Simulation summary

a Ga dangling bond (backed by two As and one O) with added H near the interface of Al2O3 on Ga-terminated GaAs(001), 0.5 Å into the GaAs from interface 2, the lower cation-terminated (001) face of GaAs against Al2O3 | r2SCAN meta-GGA (remark: one site in one model; shallow levels aren't counted; a lower structure may be missing) | equilibrium defect charge state across the full band gap of GaAs: 0.00 e